Crystal & Case & Theory & Remark & Calculated largest E$_g$ near the Fermi energy [eV] & Calculated electronic gap between occupied and empty levels [eV] & Largest on-site spin moment [μ_B] & experimental value \\
\hline
cubic ZnSe & substitutional Ni impurity at the Zn site, doped with 25% nickel & HSE06 & doubtful: the cells may be in different spin or electronic states, so their differences needn't come from the stated change & 0.857 & 0.000 & 1.349 & undoped ZnSe (F-43m): band gap = 2.8 eV (0 K) \\